Calculated properties

With PBE0-D3(BJ), we obtain for gaseous RuCl3 an energy of the sextet relative to the quartet of 29.3 kJ/mol and an energy of the doublet relative to the quartet of 43.3 kJ/mol.
With ωB97M-V//PBE0-D3(BJ), we obtain for gaseous FeI (remark: a ground state's spin is unsure) an energy of the sextet relative to the quartet of 25.1 kJ/mol.
With PBE0-D3(BJ), we obtain for gaseous FeBr (remark: a ground state's spin is unsure) an energy of the sextet relative to the quartet of -15.2 kJ/mol.